First-principles data

[DFT-PBEsol] Hg5S3Se2 in R3m, rhombohedral (remark: doubtful; metallic, and in good metals electrons carry most of the heat; the lattice part leaves out scattering by electrons, so may be too high): κ_L,c(300 K) = 0.625 W/mK